Compound & Symmetry & Method & Heat of formation [eV per atom] & observed \\
\hline
Tl$_{8}$Rb$_{2}$S$_{5}$ & I422, tetragonal & GGA-PBEsol & -0.5 & - \\
zinc-blende InSb & F-43m & r²SCAN & -0.2 & formation enthalpy -30.5 kJ/mol, or -0.158 eV/atom (zincblende, 300 K) \\
ReRuRh & Cmcm & r²SCAN & -0.1 & - \\
IrNdAsH & P4/nmm, tetragonal & r²SCAN & -0.9 & - \\